r2SCAN+rVV10 predicts that initially clean Rh(100) after adsorption of 3.5 S atoms per nm² (1.15 nm² supercell) (remark: from a provisional projection; its electronic state is in doubt) has a ⟨ICOHP⟩ of intact Rh–Rh back bonds, before modification, surface Rh sites taking up 1 added S of -1.33 eV and an avg. ICOHP (Rh–Rh back bonds, intact), after modification, surface Rh bound to 1 added S of -1.22 eV.